Within BEEF-vdW, Al2Si (P-3m1) is found to have a mean atomic volume of 18.6 A^3/atom. AgInGa4S4Se4 (P-42m) was studied in HSE06, where its a-axis lattice constant equals 5.388 Å, its lattice parameter c equals 11.82 Å, its crystal density equals 4.574 g/cm^3, its average nearest-neighbor distance equals 2.401 Å and its average distance between S and its 3 nearest neighbours equals 2.411 Å. SnZrCl6 (R-3) was studied in AM05, where its mean atomic volume equals 29.1 A^3/atom. Within PBEsol, HfNb2Pt (P42/mmc) is found to have a ρ(300 K) of 44.2 μΩ cm. RbInO2 (R-3m) (on the lattice of KInO2) was studied in r2SCAN+D4 (remark: without LO-TO splitting), where its highest-frequency Γ mode without LO–TO splitting equals 520 cm-1. Within r2SCAN, Zr2Ni2AlSb (I-42d) (remark: without LO-TO splitting) is found to have a highest-frequency Γ mode without LO–TO splitting of 329 cm-1. Within r2SCAN+SOC, AuCuHgSnS4 (I-4) is found to have a mean atomic volume of 22.6 A^3/atom. Within PET-MAD-S 1.6 (machine-learned potential), Ni2AuCd (P4/mmm) (remark: without LO-TO splitting) is found to have a highest-frequency Γ mode without LO–TO splitting of 225 cm-1. Within HSE06, Mg5ZnTe6 (P-31m) ([0001] axis strained uniaxially by -2%) is found to have a min. optical phonon freq. at Γ (imag. as negative) of 55.45 cm-1. Within PBEsol, Rb5CuSbAs (R3m) (remark: doubtful) is found to have a total (electronic + ionic) dielectric constant of 15.6. delafossite CoPdO2 was studied in vdW-DF3-opt1, where its D(E) averaged from about 0.2 eV below to about 0.2 eV above EF equals 0.183 states/eV per atom and its average Fermi velocity equals 4.734 10⁵ m/s. Ca5SSe4 (Immm) was studied in PBEsol, where its directionally averaged hole effective mass (harmonic mean) equals 0.397 mₑ, its G_VRH equals 36.06 GPa, its VRH Young's modulus equals 88.38 GPa, its Voigt-Reuss-Hill Poisson ratio ν_VRH equals 0.226 and its aggregate compressional wave velocity VP equals 5.252 km s⁻¹. CaMgSi (P63mc) was studied in PBEsol+SOC, where its D(E) averaged from about 0.2 eV below to about 0.2 eV above EF equals 0.107 states/eV per atom. Within PET-MAD-S 1.6 (machine-learned potential), LaRu2SiAs (I4mm) (at 4 GPa) is found to have a min. optical phonon freq. at Γ (imag. as negative) of 105.8 cm-1. Within PBEsol, Mg2Zr2Al (I4/mmm) is found to have a D(E) averaged from about 0.2 eV below to about 0.2 eV above EF of 0.603 states/eV per atom, a G_VRH of 38.69 GPa, a VRH Young's modulus of 97.99 GPa, an elastic stiffness coefficient c11 of 111.1 GPa, an elastic stiffness coefficient c12 of 64.42 GPa and an elastic stiffness coefficient c13 of 41.52 GPa. Within PET-MAD-S 1.6 (machine-learned potential), ordered AlAs0.5Sb0.5 (P-4m2) is found to have an elastic stiffness coefficient c44 of 43.85 GPa, a Voigt-Reuss-Hill Poisson ratio ν_VRH of 0.259, a HV (empirical estimate) of 5.018 GPa, an aggregate compressional wave velocity VP of 5.065 km s⁻¹, a polycrystalline transverse sound velocity of 2.889 km s⁻¹ and a θD from the mean sound velocity of 322.1 K.